At the GGA-PBEsol level, Sn₃In₄Au₄Sb (space group Pm, No. 6) (remark: doubtful) shows a ΔH_mix relative to AuInSn (Amm2) and AuInSb (Amm2) of 3.272 meV per atom.